Computed values

OH/H-terminated Si0.5Ge0.5(100) (OH on Si and H on Ge in each dimer, alternating sides of the row), etch step (*Ge)(*GeH)(*Si)Si(OH) + H2O(g) → (*Ge)(*GeH)Si(OH)2 + *SiH (H2O breaking the Si-Si back bond), at the Si that starts bonded to O at 1.66, Si at 2.36, Ge at 2.40 and Ge at 2.47 Å, whose 2.36 Å bond breaks, 1.22 nm² cell; r2SCAN+rVV10 (remark: this method missed its lab check on barriers; one random arrangement of the alloy); activation barrier relative to the adsorbed reactants 1.68 eV; ΔE‡ measured from the separated reactants 0.99 eV; reverse activation barrier 1.64 eV